DFT results

Crystal; Space group; Case; Method; Remark; Result
m-HfO2; -; silicon–tantalum defect pair (Si_Hf–Ta_Hf); HSE06; "some electrons of Si_Hf–Ta_Hf(-2) may be the host's own; some electrons of Si_Hf–Ta_Hf(-3) may be the host's own"; "transition level above valence band (-2/-3) 5.46 eV; transition level below conduction band (-2/-3) 0.22 eV"
Ag2InAlO4; P-3m1; Ag vacancy; DD-RSH-CAM; further charges may be stable; "transition level above valence band (0/-1) 0.76 eV; transition level below conduction band (0/-1) 2.00 eV"